formula; symmetry; case; functional; remark; result
orthorhombic Nb2VN3; Immm; at 1.5 GPa; BLYP; doubtful; cell volume per atom 11 Å^3/atom
monoclinic AuHgPbP2; Cm; -3.6% uniaxial strain along [001]; PBEsol; -; "cell parameter a 11.44 Å; b 3.240 Å; unit-cell edge length c 12.10 Å; crystallographic density Dx 10.21 g/cc; average nearest-neighbour interatomic distance 2.470 Å; minimum distance from Pb to its nearest neighbors 2.914 Å"
orthorhombic Co4GeSi3; Pmc21; -; PBE; -; DOS near EF (about ±0.4 eV) 0.579 states/eV per atom
orthorhombic BaZnOS (barium zinc oxysulfide); Cmcm; -3% uniaxial strain along [100], other dimensions held; MACE-MPA-0 (machine-learned potential); -; "E_strained − E_unstrained 7.023 meV atom⁻¹; σ_uniaxial (tensile > 0) -3.799 GPa"
monoclinic Mg6CoNi2; P2; -; PBEsol; -; cell volume per atom 17 Å^3/atom
Ti3SiS8; R-3m; -; PET-OMAD-S (machine-learned potential); -; frequency of the lowest Γ-point optical mode (negative values denote imaginary frequencies) 72.78 cm^-1
monoclinic InGaN2; Cm; +1.5% uniaxial strain along [010], other dimensions held; PBE; -; me* 0.05 m₀
cubic In4Sb3As; P-43m; -; PBEsol; -; E_f -0.1 eV atom⁻¹